CoNi3 (P-6m2)
functional: SevenNet-0 (machine-learned potential)
cell volume per atom: 10.9 Å³ per atom